Calculated properties

With r2SCAN+rVV10, we obtain for orthorhombic TaSe₅ in No. 63 an imaginary part of the interband dielectric function at 3 eV of 5.2 and an imaginary part of the interband dielectric function at 5 eV of 8.7. Calculations on MgMnRh4Ga2 in P4/mmm with r²SCAN yield a Drude plasma frequency of 3.98 eV, a r.m.s. Fermi speed of 4.58 ×10⁵ m/s, a bulk resistivity × electron mean free path of 15.1 ×10⁻¹⁶ Ω m², a smallest intraband plasma frequency of 3.72 eV, a ħω_p (max) of 4.10 eV and a product of resistivity and electron mean free path along the most favourable axis of 14.3 ×10⁻¹⁶ Ω m².